Computed values

With DD-PBE0 on HSE06 geometries, we obtain for the Li-Cu pair (Li(Zn)–Cu(Zn)) in wurtzite zinc oxide [P6_3mc] (charge 0, spin 1, about Cs symmetry) a total net spin on copper atoms of 0.99 electrons, a total net spin on lithium atoms of 0.00 electrons, a total net spin on oxygen atoms of 0.97 electrons and a total net spin on zinc atoms of 0.04 electrons.

With PBEsol on HSE06 geometries, we obtain for Sr on Hf's site next to interstitial Cu in monoclinic HfO2 [P21/c] (charge 0, spin 1/2, about C1 symmetry) a total net spin on copper atoms of 0.50 electrons, a total net spin on hafnium atoms of 0.00 electrons, a total net spin on oxygen atoms of 0.50 electrons and a total net spin on strontium atoms of 0.00 electrons.